{"formula": "methylated a-SiO2 slab modeling SiOCH, bearing 2.8 Si-CH3 groups and 1.4 OH groups per nm²", "case": "reaction O-H* + SiH3Me → O-SiH2Me* + H2 (SiH3Me = methylsilane), 1.45 nm² periodic slab, gas held at 10 Pa", "xc": "transition-state theory on optB88-vdW//r2SCAN+rVV10", "remark": "r2SCAN+rVV10 missed its lab check on sticking probabilities; one patch of a glass that a learned potential made; the slab may have a lower form", "log10 of the site-normalised net rate (s⁻¹) at 150 °C, parallel reactions not considered": -12.4, "log10 of the site-normalised net rate (s⁻¹) at 250 °C, parallel reactions not considered": -9.9, "log10 of the site-normalised net rate (s⁻¹) at 350 °C, parallel reactions not considered": -8.2, "log10 of the site-normalised net rate (s⁻¹) at 450 °C, parallel reactions not considered": -7.0}
{"formula": "OH-terminated amorphous Al2O3 (7.2 OH nm⁻²)", "case": "reaction C3H9OSi* + H2 → C3H10OSi + H* at a full inhibitor layer of (dimethylamino)trimethylsilane (bound by SiMe3(NMe2) + H* → SiC3H9* + C2H7N; 2.7 per nm²), 1.11 nm² periodic slab, gas held at 10 Pa", "xc": "transition-state theory on HSE06-D3(BJ)//r2SCAN+rVV10", "remark": "r2SCAN+rVV10 missed its lab check on layers' densities and losses; one patch of a glass that a learned potential made; the slab has a lower form", "log10 of the site-normalised net rate (s⁻¹) at 150 °C, parallel reactions not considered": -20.1, "log10 of the site-normalised net rate (s⁻¹) at 250 °C, parallel reactions not considered": -15.8, "log10 of the site-normalised net rate (s⁻¹) at 350 °C, parallel reactions not considered": -12.8, "log10 of the site-normalised net rate (s⁻¹) at 450 °C, parallel reactions not considered": -10.7}
{"formula": "amorphous Si3N4 with 4.3 NH2 and 4.3 NH per nm², carrying the product of N-H* + RuCp2 → N-Ru(C5H5)* + CpH", "case": "reaction Ru(C5H5)* + H2 → RuH* + CpH, 1.16 nm² periodic slab, gas held at 10 Pa", "xc": "transition-state theory on ωB97M-V//r2SCAN+rVV10", "remark": "not checked against measurements; from a constrained structure, not a true saddle; its edge-sharing tetrahedra may be unusually reactive; one patch of a glass that a learned potential made; the reference surface relaxed to a lower form; the slab has a lower form; the surface rearranged as it relaxed; with estimated vibrations", "log10 of the site-normalised net rate (s⁻¹) at 150 °C, parallel reactions not considered": -26.4, "log10 of the site-normalised net rate (s⁻¹) at 250 °C, parallel reactions not considered": -20.1, "log10 of the site-normalised net rate (s⁻¹) at 350 °C, parallel reactions not considered": -15.8, "log10 of the site-normalised net rate (s⁻¹) at 450 °C, parallel reactions not considered": -12.7}
{"formula": "bare Ru(0001)", "case": "reaction RuCpEt(CO)2 → C9H9O2Ru* + H* (by C-H scission; RuCpEt(CO)2 = dicarbonyl(cyclopentadienyl)(ethyl)ruthenium) at a full inhibitor layer of acetic acid (bound by AcOH → C2H3O2* + ½ H2; 7.6 per nm²), 1.57 nm² cell, gas at 10 Pa", "xc": "transition-state theory on optB88-vdW//r2SCAN+rVV10", "remark": "not checked against measurements; from a constrained structure, not a true saddle; the final products' energy is unknown; the inhibitors move aside, over an unknown barrier; with estimated vibrations", "log10 of the site-normalised net rate (s⁻¹) at 150 °C, parallel reactions not considered": -41.0, "log10 of the site-normalised net rate (s⁻¹) at 250 °C, parallel reactions not considered": -33.8, "log10 of the site-normalised net rate (s⁻¹) at 350 °C, parallel reactions not considered": -28.8}
{"formula": "OH-terminated amorphous HfO2 (6.7 OH nm⁻²)", "case": "reaction O-H* + HfCp2Me2 → O-Hf(C5H5)2Me* + CH4 (HfCp2Me2 = bis(cyclopentadienyl)dimethylhafnium) at a full inhibitor layer of bis(dimethylamino)dimethylsilane (bound by SiMe2(NMe2)2 + H* → SiC4H12N* + C2H7N; 1.7 per nm²), 1.19 nm² periodic slab, gas held at 10 Pa", "xc": "transition-state theory on HSE06-D3(BJ)//r2SCAN+rVV10", "remark": "not checked against measurements; one patch of a glass that a learned potential made; with estimated vibrations", "log10 of the site-normalised net rate (s⁻¹) at 150 °C, parallel reactions not considered": -19.1, "log10 of the site-normalised net rate (s⁻¹) at 250 °C, parallel reactions not considered": -15.9, "log10 of the site-normalised net rate (s⁻¹) at 350 °C, parallel reactions not considered": -13.8}
{"formula": "(2×1)-O/W(110) with 1/2 ML of O at 3-fold sites", "case": "reaction H2 → H* + H*, 1.13 nm² periodic slab, gas held at 10 Pa", "xc": "transition-state theory on rev-vdW-DF2//r2SCAN+rVV10", "remark": "r2SCAN+rVV10 missed its lab check on barriers; assumes that the H is carried off; the saddle may be that of another motion; with estimated vibrations", "log10 of the site-normalised net rate (s⁻¹) at 150 °C, parallel reactions not considered": 2.6, "log10 of the site-normalised net rate (s⁻¹) at 250 °C, parallel reactions not considered": 2.8, "log10 of the site-normalised net rate (s⁻¹) at 350 °C, parallel reactions not considered": 3.0, "log10 of the site-normalised net rate (s⁻¹) at 450 °C, parallel reactions not considered": 3.2}